Computed values

Sc substituting for Al in chalcopyrite AgAlS2 (I-42d) (6.25% Sc) was studied in r2SCANh, where its calculated widest band gap in the vicinity of the Fermi level equals 3.181 eV and its calculated occupied-unoccupied gap equals 3.181 eV. Measurements on undoped AgAlS2 (chalcopyrite, I-42d) find a band gap of 3.13 eV.